Computed values

Bi<sub>2</sub>AsS<sub>2</sub> (space group C2/m, No. 12) by r²SCAN+rVV10 => cell volume per atom 25.7 Å3/atom